PBE0-D3(BJ) gives the gas-phase reaction Si(CH2SiMe3)F3 → SiF3 + CH2SiMe3 an initial-state Si-C bond length for the ligand that is lost of 1.817 Å, a total Mayer-Wiberg bond order to the leaving ligand of 0.88, a relaxed force constant of the dissociating bond of 337 N/m, a Bader charge of the leaving ligand in the reactant of -0.65 e and an electronic dissociation energy to unrelaxed fragments of 471 kJ/mol.
PBE0-D3(BJ) gives the gas-phase reaction SiMe3Br → SiMe2Br + Me an initial-state Si-C bond length for the ligand that is lost of 1.862 Å, a total Mayer-Wiberg bond order to the leaving ligand of 0.90, a relaxed force constant of the dissociating bond of 294 N/m, a Bader charge of the leaving ligand in the reactant of -0.69 e and an electronic dissociation energy to unrelaxed fragments of 421 kJ/mol.
PBE0-D3(BJ) gives the gas-phase reaction SiMe(OH)3 → Si(OH)3 + Me an initial-state Si-C bond length for the ligand that is lost of 1.846 Å, a total Mayer-Wiberg bond order to the leaving ligand of 0.82, a relaxed force constant of the dissociating bond of 309 N/m, a Bader charge of the leaving ligand in the reactant of -0.70 e and an electronic dissociation energy to unrelaxed fragments of 447 kJ/mol.
PBE0-D3(BJ) predicts that the gas-phase reaction SiMe3F → SiMe2F + Me has an initial-state Si-C bond length for the ligand that is lost of 1.860 Å, a total Mayer-Wiberg bond order to the leaving ligand of 0.87, a relaxed force constant of the dissociating bond of 297 N/m, a Bader charge of the leaving ligand in the reactant of -0.70 e and an electronic dissociation energy to unrelaxed fragments of 435 kJ/mol.
PBE0-D3(BJ) predicts that the gas-phase reaction SiMe3(NEt2) → SiMe2(NEt2) + Me has an initial-state Si-C bond length for the ligand that is lost of 1.878 Å, a total Mayer-Wiberg bond order to the leaving ligand of 0.84, a relaxed force constant of the dissociating bond of 275 N/m, a Bader charge of the leaving ligand in the reactant of -0.72 e and an electronic dissociation energy to unrelaxed fragments of 416 kJ/mol.
PBE0-D3(BJ) predicts that the gas-phase reaction SiF4(C2H4) → SiF4 + C2H4 (remark: a ligand is only loosely held) has an initial-state Si-C bond length for the ligand that is lost of 3.629 Å, a total Mayer-Wiberg bond order to the leaving ligand of 0.00, a Bader charge of the leaving ligand in the reactant of 0.02 e and an electronic dissociation energy to unrelaxed fragments of 11 kJ/mol.
PBE0-D3(BJ) predicts that the gas-phase reaction Si(CH2Ph)(NMe2)3 → Si(NMe2)3 + CH2Ph has an initial-state Si-C bond length for the ligand that is lost of 1.892 Å, a total Mayer-Wiberg bond order to the leaving ligand of 0.77, a relaxed force constant of the dissociating bond of 253 N/m, a Bader charge of the leaving ligand in the reactant of -0.72 e and an electronic dissociation energy to unrelaxed fragments of 395 kJ/mol.
PBE0-D3(BJ) gives the gas-phase reaction SiMe3(OH) → SiMe2(OH) + Me an initial-state Si-C bond length for the ligand that is lost of 1.870 Å, a total Mayer-Wiberg bond order to the leaving ligand of 0.85, a relaxed force constant of the dissociating bond of 286 N/m, a Bader charge of the leaving ligand in the reactant of -0.72 e and an electronic dissociation energy to unrelaxed fragments of 427 kJ/mol.
PBE0-D3(BJ) predicts that the gas-phase reaction SiCl2(CO) → SiCl2 + CO has an initial-state Si-C bond length for the ligand that is lost of 2.087 Å, a total Mayer-Wiberg bond order to the leaving ligand of 0.77, a relaxed force constant of the dissociating bond of 35 N/m, a Bader charge of the leaving ligand in the reactant of -0.13 e and an electronic dissociation energy to unrelaxed fragments of 23 kJ/mol.
PBE0-D3(BJ) predicts that the gas-phase reaction SiMe(NMe2)3 → Si(NMe2)3 + Me has an initial-state Si-C bond length for the ligand that is lost of 1.869 Å, a total Mayer-Wiberg bond order to the leaving ligand of 0.84, a relaxed force constant of the dissociating bond of 281 N/m, a Bader charge of the leaving ligand in the reactant of -0.72 e and an electronic dissociation energy to unrelaxed fragments of 429 kJ/mol.